Simulation summary

We ran r2SCAN on Ba3Ru2TaO9 [P63/mmc, #194] and found that its electron mean free path–resistivity product λρ_0 is 108.9 10⁻¹⁶ Ω m², its minimum ρλ over the transport axes is 98.5 10⁻¹⁶ Ω m², its resistivity scaling figure of merit ρ0 × λ (worst axis) is 138.2 10⁻¹⁶ Ω m² and its current spin polarisation (positive for majority spin) is -96 %.
When NiCoO3 [R-3, #148] is calculated with r2SCAN, the electron mean free path–resistivity product λρ_0 is 31.2 10⁻¹⁶ Ω m², the minimum ρλ over the transport axes is 29.4 10⁻¹⁶ Ω m², the resistivity scaling figure of merit ρ0 × λ (worst axis) is 35.6 10⁻¹⁶ Ω m² and the current spin polarisation (positive for majority spin) is 100 %.
We ran PBEsol on NiAs-type ScTe and found that its electron mean free path–resistivity product λρ_0 is 17.6 10⁻¹⁶ Ω m², its minimum ρλ over the transport axes is 13.2 10⁻¹⁶ Ω m², its resistivity scaling figure of merit ρ0 × λ (worst axis) is 21.2 10⁻¹⁶ Ω m² and its current spin polarisation (positive for majority spin) is 0.00 %.
We ran r2SCAN on Hf2TlC MAX phase and found that its electron mean free path–resistivity product λρ_0 is 21.0 10⁻¹⁶ Ω m², its minimum ρλ over the transport axes is 15.4 10⁻¹⁶ Ω m², its resistivity scaling figure of merit ρ0 × λ (worst axis) is 81.6 10⁻¹⁶ Ω m² and its current spin polarisation (positive for majority spin) is 0.00 %.
We ran r2SCAN on Ti4CN3 [I4/mmm, #139] and found that its electron mean free path–resistivity product λρ_0 is 9.3 10⁻¹⁶ Ω m², its minimum ρλ over the transport axes is 7.0 10⁻¹⁶ Ω m², its resistivity scaling figure of merit ρ0 × λ (worst axis) is 28.6 10⁻¹⁶ Ω m² and its current spin polarisation (positive for majority spin) is 0.00 %.
We ran r2SCAN+rVV10 on Ta2N [P-31m] and found that its electron mean free path–resistivity product λρ_0 is 16.6 10⁻¹⁶ Ω m², its minimum ρλ over the transport axes is 10.3 10⁻¹⁶ Ω m², its resistivity scaling figure of merit ρ0 × λ (worst axis) is 23.9 10⁻¹⁶ Ω m² and its current spin polarisation (positive for majority spin) is 0.00 %.
We ran r2SCAN on Zr2ZnAs [P4/nmm, #129] and found that its electron mean free path–resistivity product λρ_0 is 15.8 10⁻¹⁶ Ω m², its minimum ρλ over the transport axes is 12.4 10⁻¹⁶ Ω m², its resistivity scaling figure of merit ρ0 × λ (worst axis) is 36.2 10⁻¹⁶ Ω m² and its current spin polarisation (positive for majority spin) is 5 %.
When Sc6SbSe5 [C2/m] is calculated with r2SCAN, the electron mean free path–resistivity product λρ_0 is 16.0 10⁻¹⁶ Ω m², the minimum ρλ over the transport axes is 14.8 10⁻¹⁶ Ω m², the resistivity scaling figure of merit ρ0 × λ (worst axis) is 19.1 10⁻¹⁶ Ω m² and the current spin polarisation (positive for majority spin) is 0.00 %.